Pt4Cu3AgBi8 in P-3m1 by vdW-DF2 → theoretical band-gap energy 0.00 eV
trigonal As1 B3 Ga5 N7 in P3m1, #156 by HSE → average DOS within approximately ±0.4 eV of the Fermi level 0.053 states/eV per atom